Calculated properties

| crystal | space group | case | theory | remark | result |
|---|---|---|---|---|---|
| gas-phase dissociative electron attachment e⁻ + GaMeBr → GaMe + Br⁻ | - | - | CCSD(T)//ωB97X-D3(BJ) | not checked against measurements | thermochemical threshold energy at 0 K -0.98 eV |
| α-Al$_{2}$O$_{3}$ | - | silicon-vacancy pair (Si$_\text{Al}$–Va$_\text{O}$), charge -1, atom: Al with 5 O at 1.87 to 2.07 Å and 1 Si at 2.34 Å, 2.0 Å from the defect | r2SCAN ΔSCF | such values missed their lab check, which had only other elements | core-level Al 2p binding-energy shift (relative to the perfect crystal) -1.83 eV; initial-state part of the Al 2p shift (relative to the perfect crystal) -1.35 eV; final-state (screening) part of the Al 2p shift (relative to the perfect crystal) -0.48 eV |
| W substituting for Si at the coincidence interface of tetragonal WSi$_{2}$(110) with Ti-terminated TiN(111) | - | one antisite atom per 0.71 nm², matched at 4:9 surface cells, rotated by 0.2°, TiN strained by 1.2% and 0.4% | PBEsol | the same calculation in r2SCAN missed its lab check; an idealized interface, with no sites tried inside the TiN; the conductor would break within itself first | Rice-Wang change in the work of separation per antisite atom (negative if embrittling) (antisite atom on the WSi2 fracture surface) -0.83 eV |
| N_O defect in a-In-Ga-Zn-O with a cation ratio of In:Ga:Zn = 1:1:2 | - | Fermi level at the conduction band minimum, against ½N2 and ½O2 | HISS | a learned potential made the glass; not checked against measurements, and a related check on crystals missed | standard deviation over sites of the formation energy (charge +1) 0.55 eV; standard deviation over sites of the formation energy (charge -1) 0.29 eV |
| diamond cubic Si | - | substitutional magnesium (Mg$_\text{Si}$), charge +1, spin 3/2, about Td symmetry | r2SCAN on HSE06 geometries | such values missed their lab check; a mean over unlike nuclei or directions; not corrected for spin contamination; values under 150 MHz may be the supercell's | zero-field splitting D (spin-spin part only) 0.00 MHz; size of the zero-field splitting E (spin-spin part only) 0.00 MHz |
| adsorbed Cl on the H-saturated Ge(111) surface, one H per surface Ge atom | - | coverage 0.80 per nm² | ωB97M-V//r2SCAN+rVV10 | not checked against measurements; at best metastable, as a reacted form is lower in r2SCAN+rVV10; a bond of the surface opens | adsorption energy (negative if bound) -1.23 eV; adsorption energy (against half a free Cl2 molecule) 0.02 eV |
| O$_{2}$ on pristine hexagonal wurtzite ZnO(10$\bar{1}$0) | - | coverage 0.75 per nm², intact | RPBE-D3//r2SCAN+rVV10 | not checked against measurements | adsorption energy (negative if bound) -0.13 eV |
| the gas-phase abstraction AlF3 + SiCl3 → AlF2 + SiCl3F | - | - | transition-state theory with Eckart tunneling on ωB97M-V//ωB97X-D3(BJ) | a lower saddle may exist | log10 of the rate constant in cm³ molecule⁻¹ s⁻¹ (100 °C, high-pressure limit) -17.9; log10 of the rate constant in cm³ molecule⁻¹ s⁻¹ (200 °C, high-pressure limit) -17.2; log10 of the rate constant in cm³ molecule⁻¹ s⁻¹ (300 °C, high-pressure limit) -16.7; log10 of the rate constant in cm³ molecule⁻¹ s⁻¹ (400 °C, high-pressure limit) -16.3 |
| ZrO$_{2}$:Ba (Pca2₁, 6.25% cation-site substitution, 3.12% of O sites vacant for charge balance) | - | (001) film at +2% biaxial strain, one quasi-random Zr30Ba2O62 cell | PBEsol | not checked against measurements | lattice constant a 5.405 Å; lattice constant b 5.150 Å; lattice constant c 5.074 Å |
| TiO$_{2}$ (anatase, (101) surface, no adsorbates) | - | ordered monolayer of the amine C18H39N (R-NH2 → RNH2*, R = octadecyl), 3.45 molecules per nm², 2 per cell | rev-vdW-DF2 | this kind of calculation missed its lab check; such tilts were far too large | mean tilt of the tails from the surface normal 53 degrees |
| the gas-phase ion-pair formation e⁻ + GaFBr2 → GaBr2⁺ + F⁻ + e⁻ | - | - | B2GP-PLYP-D3(BJ)//ωB97X-D3(BJ) | not checked against measurements | thermochemical threshold energy at 0 K 9.53 eV |
| ZrO$_{2}$:Ga (Pca2₁, 6.25% cation-site substitution, 1.56% of O sites vacant for charge balance) | - | (001) film at -3% biaxial strain, one quasi-random Zr30Ga2O63 cell, single domain, axis 1 the long one and 3 along the polarization as counted from fluorite | PBEsol | not checked against measurements; functionals disagree widely | piezoelectric constant d33,f of a clamped film (along its normal) 0.08 pm/V |
| amorphous InGaZnO4 | - | O atom (of a hydroxyl; neighbours In at 2.18 Å (which has 5 O), In at 2.23 Å (6 O), In at 2.52 Å (6 O); H at 0.970 Å; 0.97 Å from the defect) at interstitial H (charge +1; as a hydroxyl; nearest metals In at 2.6 Å, In at 2.6 Å, In at 2.8 Å, Ga at 3.3 Å and In at 3.3 Å), 1 eV broadening, energy scale calibrated to ZnO's measured peak | LAK with a full core hole on r2SCAN geometries | not checked against measurements; a learned potential made the glass | peak cross-section of the O K-edge absorption (1st of 3 peaks) 1.74 Mb; peak cross-section of the O K-edge absorption (2nd of 3 peaks) 0.76 Mb; peak cross-section of the O K-edge absorption (3rd of 3 peaks) 0.44 Mb |
| an O vacancy in amorphous Ga-Zn oxide (Ga:Zn = 2:1) | - | 168-atom sample no. 7 | r²SCAN | a learned potential made the glass; not checked against measurements; corrected for the glass's own relaxation | long-range migration barrier from the deepest site (charge +2) 1.65 eV |
| gas-phase dissociative electron attachment e⁻ + AlMe(NHtBu) → Al(NHtBu) + CH3⁻ | - | - | B2GP-PLYP-D3(BJ)//ωB97X-D3(BJ) | not checked against measurements | thermochemical threshold energy at 0 K 1.70 eV |
| gas-phase dissociation GeMe2F⁻ → GeMeF⁻ + CH3 | - | - | ωB97M-V//ωB97X-D3(BJ) | not checked against measurements | dissociation energy at 0 K 2.77 eV |
| a-In–Ga–Zn–O with cation ratio In:Ga:Zn = 2:1:3 | - | Zn atom (bonded to 4 O at 1.91 to 2.22 Å), defect-free, quenched sample 2 | r²SCAN | such values missed their lab check; a learned potential made the glass | quadrupole coupling C_Q of ⁶⁷Zn 29.9 MHz; field-gradient asymmetry η 0.72 |
| 4-layer stack of InSe in AbbA BccB CbbC BccB stacking | - | sites lettered from the bottom, anions in capitals | r2SCAN+rVV10 | not checked against measurements | interlayer binding energy (per interface) 14.84 meV/Å²; electrostatic potential step (vacuum above minus below) -1.3 mV; out-of-plane 2D polarization (positive upward) -0.012 pC/m |
| m-HfO$_{2}$(001), clean surface | - | etch step *Hf + *OH + HF(g) → *Hf-F + H2O(g) (HF turning OH into H2O; once the site has reacted with 1 HF), 1.06 nm² cell | HSE06-D3(BJ)//r2SCAN+rVV10 | not checked against measurements; a better way to the gas may need less; a lower path may exist; the surface is metastable, as it has a lower form | overall barrier (largest rise from any state to a later one, desorption included) 1.88 eV |
| interstitial hydrogen near the SiO$_{2}$-on-Si$_{0.75}$Ge$_{0.25}$(001) interface, Si$_{0.75}$Ge$_{0.25}$ strained to Si | - | 2.0 Å into the amorphous SiO2 from interface 2, bonded to 1 O at charge +1, bonded to 1 H at charge -1, Fermi level at the VBM of Si0.75Ge0.25, against H2 molecules | r²SCAN | one site in one model; not checked against measurements | formation energy (charge +1) 1.01 eV |
| zinc-blende SiGe | F$\bar{4}$3m | vacancy-vacancy pair (Va$_\text{Ge}$–Va$_\text{Si}$), an ordered alloy, charge +1, spin 1/2, about Cs symmetry, nucleus: Si with 4 Ge at 2.40 Å, 11.74 Å from the atom with the most spin | r2SCAN on HSE06 geometries | - | net spin on the atom (in its Voronoi cell) 0.010 electrons |
| antipolar orthorhombic (Pbca) ZrO2 with Ca on 3.12% of the cation sites and compensating vacancies on 1.56% of the O sites | - | clamped to the polar phase's (111) plane at 0% biaxial strain, in its own lowest orientation, one quasi-random Zr31CaO63 cell | HSE06 on r2SCAN+rVV10 geometries | not checked against measurements | highest filled level relative to the polar Pca21 film's (aligned at the anions) -0.10 eV; lowest empty level relative to the polar Pca21 film's (aligned at the anions) 0.07 eV |
| isolated Cu adatom on 2 ML of pseudomorphic Re on Ru(0001) | - | - | r2SCAN+rVV10 | the added element's arrangement is assumed | distance to the nearest Re atom (at the easiest hop's saddle) 2.47 Å; height above the clean surface's outermost atom (at the easiest hop's saddle) 2.06 Å; Bader charge (at the easiest hop's saddle) 0.03 e; magnitude of its Hirshfeld spin moment (at the easiest hop's saddle) 0.00 μB |
| gas-phase reaction IrHF5 → IrF4 + HF | - | - | transition-state theory on r2SCAN-D4//PBE0-D3(BJ) | not checked against measurements; a lower saddle may have been missed | log10 of the high-pressure rate constant in s⁻¹ (200 °C) 3.7; log10 of the high-pressure rate constant in s⁻¹ (300 °C) 5.6; log10 of the high-pressure rate constant in s⁻¹ (400 °C) 6.8 |